{"formula": "rubidium lead bromide (Rb4PbBr6)", "sg": "R-3c", "case": "In at the Pb position (In(Pb)), 1 out of 4", "xc": "MGGAC", "total magnetic moment per cell [μ_B]": 1.011, "maximum site-projected spin moment [μ_B]": 0.553}